Crystal	Space group	Functional	Result
WGe2	Fmmm	DFT-PBEsol	theoretical VBM–CBM gap 0.00 eV
In2Ga4PSb5	P3m1	SG4	bulk elastic modulus 50 GPa